Randomly placed Si vacancies in FeSi2 (space group P4/mmm) (6.2 per 100 lattice sites, or 9% of the Si sites, begun with parallel moments) was studied in PBEsol (remark: not fully relaxed), where its shortest Fe–Fe distance equals 2.27 Å, its smallest separation between any iron atom and its nearest silicon neighbour equals 2.19 Å and its shortest Si–Si distance equals 2.32 Å.